Formula	Space group	System	expt.	Functional	Remark	Vacuum work function [eV]
W	Im-3m	(110) surface, unreconstructed	work function = 5.25 eV (bcc, single crystal, (110) face, field emission retarding potential)	GGA-PBEsol	not checked against measurements	4.90
Pd2Si (palladium silicide)	P-62m, no. 189	(20-21) surface plane, outer planes as cut: Pd/Si/Pd/Pd2Si at depths of 0.0/0.1/0.4/0.5 Å	Pd2Si (P-62m): work function = 5.1 eV (approximate mid-value of reported values)	optB88-vdW//rev-vdW-DF2	not checked against measurements	5.07
Al	Fm-3m, no. 225	(132) surface plane, stepped surface with (111) terraces, unreconstructed	Al (Fm-3m): work function = 4.2 eV (average value)	RPBE on rescaled PBEsol geometries	not checked against measurements	4.08
Mo(110) covered by one pseudomorphic Ta monolayer	-	-	-	GGA-PBEsol	the added element's arrangement is assumed	4.87
PtSi	Pnma	(011) surface, outer planes as cut: Pt2/Pt2/Si2/Si2 at depths of 0.0/0.4/1.2/2.2 Å, axes: 5.7 × 3.6 × 6.0 Å	PtSi (Pnma): work function = 5.4 eV (approximate mid-value of reported values)	RPBE//rev-vdW-DF2	not checked against measurements	4.80
bare IrO2(110)	-	-	-	RPBE on r2SCAN+rVV10 geometries	the thin slab distorts	5.78
Ta	Im-3m, no. 229	(210) surface plane, stepped surface with (110) terraces, unreconstructed	Ta (bcc (A2), Im-3m): work function = 4.25 eV (thermionic emission)	r2SCAN+rVV10 on rescaled PBEsol geometries	not checked against measurements	4.22
Cu-Al compound CuAl2	I4/mcm, no. 140	(100) surface plane, outer planes as cut: Al2/Al2/Cu2/Al2 at depths of 0.0/1.1/2.1/3.0 Å, axes: 6.0 × 6.0 × 4.9 Å	-	rev-vdW-DF2	not checked against measurements	4.50
Ni2Si (nickel silicide)	Pnma, no. 62	(100) surface plane, outer planes as cut: Ni/Ni/Ni/Ni at depths of 0.0/0.6/1.1/1.7 Å, axes: 5.0 × 3.7 × 7.0 Å	Ni2Si (Pnma): work function = 4.9 eV	RPBE//rev-vdW-DF2	not checked against measurements	4.34
Al-Ti compound Al3Ti	I4/mmm, no. 139	(211) surface plane, outer planes as cut: Ti/Al/Al/Al at depths of 0.0/0.4/0.8/1.3 Å, axes: 3.8 × 3.8 × 8.6 Å	-	RPBE//rev-vdW-DF2	not checked against measurements	3.51
VSi2	P6222	(10-10) surface, outer planes as cut: Si2/V/Si2/Si at depths of 0.0/0.6/1.3/1.9 Å	VSi2 (P6222): work function = 3.2 eV (298 K)	RPBE//rev-vdW-DF2	not checked against measurements	4.64
S-covered Cu(111) surface at θ = 0.25 ML	-	-	-	GGA-PBEsol	the added element's arrangement is assumed	5.49